Computed values

1. CoFe2 [Fmmm]: GGA-PBE density 8.219 g/cm³, mean distance to the nearest neighbour 2.450 Å, lattice constant a 2.834 Å, lattice constant b 4.036 Å, lattice constant c 12.05 Å, mean distance from the Co site to its 8 nearest neighbours 2.458 Å
2. PdAg4Cd2In [#166]: GGA-PBE density 9.637 g/cm³, mean distance to the nearest neighbour 2.851 Å, lattice constant a 4.724 Å, lattice constant c 23.47 Å, mean distance from the In site to its 8 nearest neighbours 2.920 Å
3. Cs2SnPbI6 [#83]: GGA-PBE density 4.505 g/cm³, mean distance to the nearest neighbour 3.351 Å, lattice constant a 8.792 Å, lattice constant c 6.452 Å, mean distance from the Pb site to its 6 nearest neighbours 3.227 Å
4. Al4S3Se3 [#10]: PBE+D3(BJ) density 3.702 g/cm³, mean distance to the nearest neighbour 2.402 Å, lattice constant a 6.163 Å, lattice constant b 3.560 Å, lattice constant c 9.016 Å, β of the conventional cell 90.58 °
5. Al4Sb3As [#215]: GGA-PBE density 3.994 g/cm³, mean distance to the nearest neighbour 2.594 Å, lattice constant a 6.108 Å, mean distance from the Sb site to its 4 nearest neighbours 2.681 Å
6. Co2InP [P21]: GGA-PBEsol density 8.109 g/cm³, mean distance to the nearest neighbour 2.233 Å, lattice constant a 4.520 Å, lattice constant b 4.514 Å, lattice constant c 5.296 Å, β of the conventional cell 92.15 °
7. AlGa3As2Sb2 [#1], ordered P1 structure with 46% unlike-atom pairs: GGA-PBE density 4.861 g/cm³, mean distance to the nearest neighbour 2.542 Å, lattice constant a 7.326 Å, lattice constant b 7.343 Å, lattice constant c 8.483 Å
8. ZrTi3Si2Ge2 [#25]: GGA-PBE density 5.515 g/cm³, mean distance to the nearest neighbour 2.645 Å, lattice constant a 3.747 Å, lattice constant b 7.528 Å, lattice constant c 4.657 Å, mean distance from the Zr site to its 12 nearest neighbours 2.911 Å
9. Ba3In2O6 [#139], (100)-plane biaxial strain: -1.6%: GGA-PBEsol density 6.525 g/cm³, mean distance to the nearest neighbour 2.238 Å, longest distance from Ba to its first shell of neighbours 2.764 Å, strain normal to the (100) plane 1.752 %
10. SrZrO3 (strontium zirconate) [#99]: GGA-PBEsol density 5.344 g/cm³, mean distance to the nearest neighbour 2.160 Å, lattice constant a 4.108 Å, lattice constant c 4.177 Å, mean distance from the Sr site to its 4 nearest neighbours 2.667 Å [experimental value: SrZrO3 (Pnma): density = 5.48 g/cm³]
11. CdCl2-type nickel dioxide, initial symmetry C2/m: PBE+D3(BJ) density 4.930 g/cm³, mean distance to the nearest neighbour 1.880 Å, lattice constant a 2.818 Å, lattice constant c 13.33 Å, shortest distance from Ni to another atom 1.880 Å
12. CdSnO2 [#129]: GGA-PBEsol density 5.652 g/cm³, mean distance to the nearest neighbour 2.228 Å, lattice constant a 4.087 Å, lattice constant c 9.254 Å, mean distance from the Cd site to its 4 nearest neighbours 2.175 Å
13. NiZnIn2 [#164]: GGA-PBEsol density 7.828 g/cm³, mean distance to the nearest neighbour 2.521 Å, lattice constant a 4.246 Å, lattice constant c 4.805 Å, mean distance from the In site to its 6 nearest neighbours 2.737 Å
14. AgCdO2 [#166]: GGA-PBEsol density 8.309 g/cm³, mean distance to the nearest neighbour 2.316 Å, lattice constant a 3.297 Å, lattice constant c 16.06 Å, mean distance from the Ag site to its 6 nearest neighbours 2.350 Å
15. Ag2PtNi [#156]: GGA-PBE density 12.51 g/cm³, mean distance to the nearest neighbour 2.682 Å, lattice constant a 2.801 Å, lattice constant c 9.168 Å, mean distance from the Ag site to its 12 nearest neighbours 2.851 Å
16. NbWO5 [#38]: GGA-PBE density 6.134 g/cm³, mean distance to the nearest neighbour 1.928 Å, lattice constant a 3.851 Å, lattice constant b 3.831 Å, lattice constant c 13.09 Å, mean distance from the Nb site to its 6 nearest neighbours 2.025 Å
17. VReS4 [#187]: PBE+D3(BJ) density 6.255 g/cm³, mean distance to the nearest neighbour 2.362 Å, lattice constant a 3.133 Å, lattice constant c 11.41 Å, mean distance from the V site to its 6 nearest neighbours 2.330 Å
18. zinc blende tantalum carbide: GGA-PBEsol density 11.66 g/cm³, mean distance to the nearest neighbour 2.074 Å, lattice constant a 4.790 Å, shortest distance from Ta to another atom 2.074 Å [experimental value: TaC (fcc, Fm-3m): density = 14.5 g/cm³]
19. WTiS2Se2 [#156]: r²SCAN+D3(BJ) density 6.342 g/cm³, mean distance to the nearest neighbour 2.457 Å, lattice constant a 3.310 Å, lattice constant c 12.52 Å, mean distance from the Ti site to its 6 nearest neighbours 2.474 Å
20. AuZnAl [#216]: GGA-PBE density 8.559 g/cm³, mean distance to the nearest neighbour 2.632 Å, lattice constant a 6.078 Å, mean distance from the Zn site to its 4 nearest neighbours 2.632 Å
21. ScVInC [#187]: GGA-PBEsol density 6.152 g/cm³, mean distance to the nearest neighbour 2.334 Å, lattice constant a 3.113 Å, lattice constant c 14.32 Å, mean distance from the V site to its 3 nearest neighbours 2.051 Å
22. V3WO8 [#10]: GGA-PBEsol density 6.368 g/cm³, mean distance to the nearest neighbour 1.907 Å, lattice constant a 4.631 Å, lattice constant b 2.832 Å, lattice constant c 9.239 Å, β of the conventional cell 90.75 °
23. SnSiS2Se2 [#10]: PBE+D3(BJ) density 4.621 g/cm³, mean distance to the nearest neighbour 2.430 Å, lattice constant a 5.999 Å, lattice constant b 3.578 Å, lattice constant c 6.178 Å, β of the conventional cell 91.80 °
24. Cd2HgZnTe4 [#156]: r²SCAN density 6.178 g/cm³, mean distance to the nearest neighbour 2.771 Å, lattice constant a 4.548 Å, lattice constant c 15.03 Å, mean distance from the Te site to its 4 nearest neighbours 2.797 Å